| Crystal | Space group | System | Functional | E_f [eV] |
|---|---|---|---|---|
| trigonal Hf2 N3 Th1 | P-3m1 | neutral v_N center, N-rich | r2SCAN | 3.97 |
| cubic Na1 Rh2 Sb1 | Fm-3m | neutral v_Sb center, Sb-rich | r2SCAN+rVV10 | 3.80 |
| hexagonal H2 Pd1 Pr1 Sn1 | P6₃/mmc | neutral v_Pr center, Pr-rich | r2SCAN | 4.44 |
| rhombohedral N1 O1 Zr3 | R-3 | neutral v_N center, N-rich | r2SCAN | 3.66 |
| Sr2CdAs2 | Cmc21 | neutral Cd vacancy, Cd-rich | r2SCAN+rVV10 | 2.35 |
| cubic Bi1 Li1 Pt1 | F-43m | neutral v_Pt center, Pt-rich | r2SCAN | 0.85 |
| cubic double perovskite Sr₂CrTaO₆ | - | neutral v_Cr center, Cr-rich | r2SCAN+U | 8.14 |
| orthorhombic AgGaS₂ | - | neutral v_Ag center, Ag-rich | r2SCAN | 1.16 |
| epsilon-Co₃N | - | neutral v_N center, N-rich | r2SCAN | -0.22 |
| monoclinic Gd2 Ir1 Mg1 O6 | P2₁/c | neutral v_O center, O-rich | r2SCAN | 4.17 |
| olivine LiScGeO₄ | - | neutral v_O center, O-rich | r2SCAN | 3.79 |
| orthorhombic Ag1 In1 S1 Te1 | I2₁2₁2₁ | neutral v_Ag center, Ag-rich | r2SCAN+rVV10 | 0.70 |
| hexagonal Ba3 N1 Sn1 | P6₃/mmc | neutral v_N center, N-rich | r2SCAN | 0.35 |
| trigonal B6 Ca3 O18 Ti2 Zr1 | P-3 | neutral v_O center, O-rich | r2SCAN | 6.22 |
| Ti5Ga2C3 | R-3m | neutral Ga vacancy, Ga-rich | r2SCAN | 2.74 |
| tetragonal Ba1 Cu2 Se2 | I4/mmm | neutral v_Cu center, Cu-rich | r2SCAN | 0.03 |
| tetragonal Ag1 As2 In3 S2 | P-4m2 | neutral v_S center, S-rich | HSE06+D3 | 2.27 |
| rhombohedral Hf2 In2 Rh3 | R-3m | neutral v_Hf center, Hf-rich | r2SCAN | 3.34 |
| Zn2In2O5 | R3m | neutral Zn vacancy, Zn-rich | r2SCAN | 5.91 |
| monoclinic Cu4 Dy4 K2 S9 | C2/m | neutral v_Cu center, Cu-rich | r2SCAN | 0.53 |
| MnSb2O6 | P321 | neutral O vacancy, O-rich | r2SCAN+U | 3.69 |
| tetragonal Mg3 Pt2 Sc3 | P4/mmm | neutral v_Mg center, Mg-rich | r2SCAN | 0.96 |
| Ni2TiIn | Fm-3m | neutral Ni vacancy, Ni-rich | r2SCAN | 0.71 |
| tetragonal As1 La1 Rh1 | I4₁md | neutral v_La center, La-rich | r2SCAN | 4.93 |
| Sc2SiS | I41/amd | neutral S vacancy, S-rich | HSE06 | 4.43 |
| orthorhombic Cd1 Hg1 O1 Se1 | Pca2₁ | neutral v_Se center, Se-rich | r2SCAN | 1.37 |
| calcite-type AlBO₃ | - | neutral v_B center, B-rich | r2SCAN | 10.69 |
| triclinic Bi3 O7 Ta1 | P-1 | neutral v_O center, O-rich | r2SCAN | 3.39 |
| monoclinic Cu2 Hg1 Se3 Sn1 Te1 | Cm | neutral v_Cu center, Cu-rich | r2SCAN | 0.39 |
| trigonal O2 Sn3 Sr9 | P-3m1 | neutral v_Sr center, Sr-rich | r2SCAN | 0.62 |
| L12 YPd₃ | Pm-3m | neutral v_Pd center, Pd-rich | PBEsol | 1.66 |
| tetragonal Al2 O6 Sr3 | I4/mmm | neutral v_Al center, Al-rich | r2SCAN | 9.01 |